Computed values

r²SCAN+rVV10 gives Tl2CeScTe4 [P2/m] a magnetic moment of 0.0 μB/atom.
r²SCAN+U gives Rb2NpO2F4 [C2/m] a magnetic moment of 0.1 μB/atom.